DFT results

Calculations on W4CuAl3 (P3m1, no. 156) with SevenNet-l3i5 (machine-learned potential) yield an average volume per atom of 15.7 A^3/atom.